the gas-phase protolysis Ru(MeCp)2 + N2H4 → Ru(NH2NH)(MeCp) + MeCpH, MeCpH: 1-methylcyclopentadiene by r2SCAN-D4//ωB97X-D3(BJ) (remark: the same calculation in ωB97M-V missed its lab check on transition metals' reaction enthalpies) -> reaction enthalpy at 298 K 216.1 kJ/mol
gas-phase abstraction Ir(acac)3 + CH3 → Ir(CH3C(O)CHC(CH2)O)(acac)2 + CH4, acac: acetylacetonate by ωB97M-V//ωB97X-D3(BJ) (remark: this method missed its lab check on transition metals' reaction enthalpies) -> reaction enthalpy at 298 K -43.1 kJ/mol, Gibbs energy of reaction at 100 °C and 1 bar -43.9 kJ/mol, Gibbs energy of reaction at 200 °C and 1 bar -44.4 kJ/mol, Gibbs energy of reaction at 300 °C and 1 bar -44.9 kJ/mol, Gibbs energy of reaction at 400 °C and 1 bar -45.3 kJ/mol
the gas-phase ligand exchange Zr(CH3)Cl3 + Al(CH3)3 → Zr(CH3)2Cl2 + Al(CH3)2Cl by r2SCAN-D4//ωB97X-D3(BJ) (remark: not checked against measurements) -> reaction enthalpy at 298 K 26.4 kJ/mol
gas-phase proton-transfer reaction ReCl5 + N2H4 → Re(NH2NH)Cl4 + HCl by r2SCAN-D4//ωB97X-D3(BJ) (remark: the same calculation in ωB97M-V missed its lab check on transition metals' reaction enthalpies; strong spin-orbit coupling is left out) -> reaction enthalpy at 298 K -79.9 kJ/mol
the gas-phase reaction CH2CNCCH → CH2CN + CHC by rev-vdW-DF2//PBE0-D3(BJ) (remark: not checked against measurements) -> reaction enthalpy at 298 K 385.9 kJ/mol
ligand exchange Sc(N(CH3)2)3 + Al(CH3)3 → Sc(N(CH3)2)2(CH3) + Al(N(CH3)2)(CH3)2 in the gas phase by ωB97M-V//ωB97X-D3(BJ) (remark: not checked against measurements) -> reaction enthalpy at 298 K 13.2 kJ/mol, Gibbs energy of reaction at 100 °C and 1 bar 10.5 kJ/mol, Gibbs energy of reaction at 200 °C and 1 bar 9.3 kJ/mol, Gibbs energy of reaction at 300 °C and 1 bar 7.9 kJ/mol, Gibbs energy of reaction at 400 °C and 1 bar 6.4 kJ/mol
gas-phase proton-transfer reaction SnClF + HF → SnF2 + HCl by CCSD(T)//ωB97X-D3(BJ) -> reaction enthalpy at 298 K 19.1 kJ/mol
the gas-phase ligand exchange NiCl2 + Al(N(CH3)2)3 → Ni(N(CH3)2)Cl + Al(N(CH3)2)2Cl by PW6B95-D3(BJ)//ωB97X-D3(BJ) (remark: not checked against measurements) -> reaction enthalpy at 298 K -27.2 kJ/mol
gas-phase abstraction Cu(P(CH3)3)(acac) + CH3 → Cu(P(CH2)(CH3)2)(acac) + CH4, acac: acetylacetonate by r2SCAN-D4//ωB97X-D3(BJ) (remark: the same calculation in ωB97M-V missed its lab check on transition metals' reaction enthalpies) -> reaction enthalpy at 298 K -32.3 kJ/mol
the gas-phase protolysis SnCl4 + CH3CH(CH3)OH → Sn(CH3CH(CH3)O)Cl3 + HCl by ωB97M-V//ωB97X-D3(BJ) -> reaction enthalpy at 298 K 44.4 kJ/mol, Gibbs energy of reaction at 100 °C and 1 bar 50.8 kJ/mol, Gibbs energy of reaction at 200 °C and 1 bar 53.2 kJ/mol, Gibbs energy of reaction at 300 °C and 1 bar 55.6 kJ/mol, Gibbs energy of reaction at 400 °C and 1 bar 58.0 kJ/mol
the gas-phase ligand exchange Rh(Me-amd)(CO)2 + Al(CH3)3 → Rh(CH3)(CO)2 + Al(Me-amd)(CH3)2, Me-amd: N,N'-dimethylacetamidinate by PW6B95-D3(BJ)//ωB97X-D3(BJ) (remark: not checked against measurements) -> reaction enthalpy at 298 K -11.5 kJ/mol
metathesis reaction NbBr5 + SiH(CH3)3 → NbHBr4 + SiBr(CH3)3 in the gas phase by PW6B95-D3(BJ)//ωB97X-D3(BJ) (remark: not checked against measurements) -> reaction enthalpy at 298 K -7.3 kJ/mol
metathesis reaction WH3(O)F + BH3 → WH4(O) + BH2F in the gas phase by PBE0-D3(BJ)//ωB97X-D3(BJ) (remark: not checked against measurements) -> reaction enthalpy at 298 K 45.8 kJ/mol
the gas-phase oxidative addition Ru(CH2CHCH2)2 + NH3 → RuH(CH2CHCH2)2(NH2) by r2SCAN-D4//ωB97X-D3(BJ) (remark: the same calculation in ωB97M-V missed its lab check on transition metals' reaction enthalpies) -> reaction enthalpy at 298 K -67.8 kJ/mol
gas-phase proton-transfer reaction Ni(CH2CHCH2)2 + CH3SH → Ni(CH2CHCH2)(CH3S) + CH3CHCH2 by r2SCAN-D4//ωB97X-D3(BJ) (remark: the same calculation in ωB97M-V missed its lab check on transition metals' reaction enthalpies) -> reaction enthalpy at 298 K 16.3 kJ/mol
the gas-phase ligand exchange Cu(P(CH3)3)(acac) + BH3 → CuH(P(CH3)3) + BH2OC(CH3)(CHC(CH3)(O)), acac: acetylacetonate by ωB97M-V//ωB97X-D3(BJ) (remark: not checked against measurements) -> reaction enthalpy at 298 K -56.9 kJ/mol, Gibbs energy of reaction at 100 °C and 1 bar -56.8 kJ/mol, Gibbs energy of reaction at 200 °C and 1 bar -57.7 kJ/mol, Gibbs energy of reaction at 300 °C and 1 bar -58.6 kJ/mol, Gibbs energy of reaction at 400 °C and 1 bar -59.7 kJ/mol